Calculated properties

rhombohedral Sc4MgRh2 in #166
functional: r2SCAN meta-GGA
imaginary part of the interband dielectric function at 0.5 eV: 43
imaginary part of the interband dielectric function at 0.75 eV: 36
imaginary part of the interband dielectric function at 1 eV: 24
imaginary part of the interband dielectric function at 1.25 eV: 18
imaginary part of the interband dielectric function at 1.5 eV: 16
imaginary part of the interband dielectric function at 2 eV: 12

rhombohedral Hf4C2S in #166
functional: r2SCAN meta-GGA
unscreened plasma energy of the conduction electrons: 2.30 eV
lowest unscreened intraband plasma energy over electric-field directions: 1.08 eV
lowest plasmon energy: 20.29 eV
−Re(ε)/Im(ε) at a wavelength of 633 nm: 0.05
α_s (opaque sample): 50 %
VLT (10 nm film): 35 %

Pr3MnBi5 in P63/mcm
functional: r²SCAN+rVV10
unscreened plasma energy of the conduction electrons: 3.33 eV
lowest unscreened intraband plasma energy over electric-field directions: 2.22 eV
lowest plasmon energy: 14.37 eV
α_s (opaque sample): 44 %
VLT (10 nm film): 21 %
width of the hyperbolic region: 0.00 eV

monoclinic Pb2Cu2Cl7 in #12
functional: r²SCAN+rVV10
net magnetization: 0.039 T